First-principles data

PBEsol gives a (001) superlattice of rutile TiO2 and SnO2 (1 and 1 cation planes in turn, stress-free) (remark: not checked against measurements) a formation energy from 0.5 rutile TiO₂ and 0.5 rutile SnO₂ of 52.7 meV per formula unit.